Task: estimate the r²SCANh result for Na$_{2}$LiAgAu$_{2}$Se$_{3}$ (C2/m, No. 12).
Answer: calculated least direct gap 2.95 eV, calculated band gap with spin-orbit coupling 2.68 eV, density 5.80 g/cm³ and energy above competing phases 51 meV/atom